r²SCAN run on As vacancy–H complex in the interface region of Al₂O₃ on the As-terminated (001) surface of In₀.₅Ga₀.₅As, depth 1.1 Å in the In₀.₅Ga₀.₅As, upper As-terminated (001) face against Al₂O₃, interface 1 (remark: one site in one model; this method missed its lab check) finished: r(Ga-H) at charge +2 = 1.586 Å, ν̃_harm(Ga-H), charge state +2 = 1748 cm-1, Ga-H stretching-mode wavenumber including anharmonicity, charge state +2 = 1664 cm-1, harmonic Ga-D stretching-mode wavenumber in the +2 charge state = 1245 cm-1, anharmonic Ga-D stretching frequency, charge state +2 = 1202 cm-1